[CCSD(T)//ωB97X-D3(BJ)] the gas-phase dissociative electron attachment e⁻ + AlH2(OH2) → AlH(OH2)⁻ (as loosely held pieces) + H (remark: not checked against measurements): thermochemical threshold energy at 0 K = 2.06 eV
[CCSD(T)//ωB97X-D3(BJ)] gas-phase dissociative electron attachment e⁻ + AsMe2 → AsMe⁻ + CH3 (remark: not checked against measurements): thermochemical threshold energy at 0 K = 1.76 eV
[CCSD(T)//ωB97X-D3(BJ)] gas-phase dissociative ionization e⁻ + Ru(allyl)(CO) → Ru(allyl) + CO⁺ + 2 e⁻ (remark: not checked against measurements; some of this molecule's thresholds have a large triples correction): thermochemical threshold energy at 0 K = 16.11 eV
[ωB97M-V//ωB97X-D3(BJ)] gas-phase dissociative electron attachment e⁻ + ScCl3(NCMe) → ScCl2(NCMe) + Cl⁻, NCMe: acetonitrile (remark: not checked against measurements): thermochemical threshold energy at 0 K = 1.42 eV
[r2SCAN-D4//ωB97X-D3(BJ)] the gas-phase dissociative ionization e⁻ + nPrOH → C2H5⁺ + CH2OH + 2 e⁻, parent molecule: 1-propanol: thermochemical threshold energy at 0 K = 11.52 eV
[CCSD(T)//ωB97X-D3(BJ)] the gas-phase ion-pair formation e⁻ + FNO → NF⁺ + O⁻ + e⁻ (remark: not checked against measurements): thermochemical threshold energy at 0 K = 16.54 eV
[PBE0-D3(BJ)//ωB97X-D3(BJ)] the gas-phase ion-pair formation e⁻ + F2 → F⁺ + F⁻ + e⁻, parent molecule: fluorine (remark: not checked against measurements): thermochemical threshold energy at 0 K = 15.65 eV
[PBE0-D3(BJ)//ωB97X-D3(BJ)] dissociative attachment process e + ZrHF3 → H + ZrF3⁻ in the gas phase (remark: not checked against measurements): thermochemical threshold energy at 0 K = 2.11 eV
[PBE0-D3(BJ)//ωB97X-D3(BJ)] the gas-phase dissociative electron attachment e⁻ + MnCl → Mn + Cl⁻ (remark: not checked against measurements): thermochemical threshold energy at 0 K = 0.23 eV
[PBE0-D3(BJ)//ωB97X-D3(BJ)] appearance of Br⁺ from gaseous SiFClBr2 under electron impact (co-products: SiFClBr + 2 e⁻) (remark: not checked against measurements): thermochemical threshold energy at 0 K = 15.65 eV
[B2GP-PLYP-D3(BJ)//ωB97X-D3(BJ)] gas-phase dissociative ionization e⁻ + Fe(C2Me2)(CO)3 → Fe(C2Me2)(CO)2⁺ + CO + 2 e⁻, C2Me2: 2-butyne (remark: not checked against measurements): thermochemical threshold energy at 0 K = 9.52 eV
[CCSD(T)//ωB97X-D3(BJ)] HfCl2(OSiH3) + Cl⁻ channel of DEA to gaseous HfCl3(OSiH3) (remark: not checked against measurements): thermochemical threshold energy at 0 K = 1.74 eV
[r2SCAN-D4//ωB97X-D3(BJ)] dissociative electron ionisation of an isolated NbH2 molecule into NbH⁺, atomic hydrogen and 2 outgoing electrons (remark: not checked against measurements): thermochemical threshold energy at 0 K = 9.88 eV
[PBE0-D3(BJ)//ωB97X-D3(BJ)] gas-phase dissociative electron attachment e⁻ + IrCp(C2Me2)(CO) → IrCp(CO)⁻ + MeC≡CMe, C2Me2: 2-butyne (remark: not checked against measurements): thermochemical threshold energy at 0 K = 1.06 eV
[B2GP-PLYP-D3(BJ)//ωB97X-D3(BJ)] dissociative attachment process e + SeOF → F + SeO⁻ in the gas phase (remark: not checked against measurements): thermochemical threshold energy at 0 K = 1.98 eV
[CCSD(T)//ωB97X-D3(BJ)] gas-phase dissociative ionization e⁻ + GaMe(OiPr) → Ga(OiPr) + CH3⁺ + 2 e⁻ (remark: not checked against measurements): thermochemical threshold energy at 0 K = 10.66 eV